ωB97M-V//PBE0-D3(BJ) run on gas-phase reaction Ni(thd)2 → Ni(thd) + thd, thd: 2,2,6,6-tetramethyl-3,5-heptanedionato (remark: not checked against measurements; spin-contaminated; a ground state's spin is unsure) finished: ΔH_diss(298 K) of the bond = 384.6 kJ/mol, Gibbs free energy change of the reaction at 298 K and 1 bar = 310 kJ/mol, Gibbs free energy change of the reaction at 500 K and 1 bar = 257 kJ/mol, Gibbs free energy change of the reaction at 700 K and 1 bar = 204 kJ/mol